Calculations on N2H4 on F-precovered Ir(211) (12.8 F/nm²) (1.09 nm² surface supercell) with rev-vdW-DF2 (remark: the layer rearranges into a higher form than its reference, and a lower one may exist) yield a shortest adsorbate-to-substrate N–Ir bond distance of 2.15 Å, a longest nitrogen-hydrogen bond length in the adsorbate of 1.04 Å and a d_N–N of the adsorbed species of 1.47 Å.